Calculated properties

Compound & Space group & System & Theory & Remark & Ionisation energy [eV] \\
\hline
ordered In$_{0.25}$Ga$_{0.75}$Se$_{0.875}$S$_{0.125}$ & - & sheet & PBEsol+D3(BJ) & doubtful & 5.54 \\
K4NaAt5 & R-3m & (11-20) surface, 10.0 Å film & r2SCAN+rVV10 & - & 5.42 \\
La2GaN3 & C2/c & (001) surface, 5.9 Å film & r2SCAN & - & 3.85 \\
ordered CdS$_{0.8}$Se$_{0.2}$(100) surface & #82 & 4.6 Å film & PBEsol & - & 6.05 \\
KLuO$_2$(11-20) surface & #194 & 5.0 Å film & r2SCAN & - & 3.13 \\
CsRbCaCl$_4$ & - & (100) film, about 8 Å thick & HSE06 & - & 6.83 \\
InAl2Sb3 & C2 & (100) surface, 13.3 Å film & PBEsol+D3 & - & 4.63 \\
LaY$_3$S$_6$(010) surface & #11 & 6.0 Å film & r2SCAN & - & 6.04 \\
KNaLaNbO$_5$(100) surface & #129 & 5.8 Å film & r2SCAN+rVV10 & - & 5.40 \\
uranyl metaborate & #5 & sheet, 3 layers & mBEEF & - & 8.50 \\
CaTi$_2$WO$_8$(100) surface & #12 & 7.0 Å film & optB86b-vdW & - & 7.38 \\
cobaltous chromate(110) surface & #63 & 13.4 Å film & HSE06 & - & 6.35 \\
SrNiTeO6 & P312 & (11-20) surface, 5.0 Å film & SCAN+rVV10 & - & 7.14 \\
Zn$_2$PAt(110) surface & #122 & 4.2 Å film & PBEsol & - & 5.65 \\
Li$_2$TeF$_6$(11-20) surface & #162 & 10.1 Å film & HSE06 & - & 8.63 \\
cotunnite HfO2 & Pnma & (010) surface, 6.6 Å film & r2SCAN+rVV10 & doubtful & 8.24 \\